Calculated properties

crystal  space group  case  functional  result
CuGe2N3  #36  -  the study of doping limits (r2SCAN, against HSE06's band edges)  p-type pinning level E_pin − E_VBM -0.12 eV; n-type doping limit below the CBM 0.24 eV
In4MgPbTe4I4  #156  -  r2SCAN+rVV10  V/N 36.8 Å³/atom
GaZnIO6  #149  -  r2SCAN+rVV10  shear elastic modulus 110 GPa; Young's modulus (Y) 282 GPa
SmMnSi2  Cmcm  (041) surface  r2SCAN  vacuum work function 4.05 eV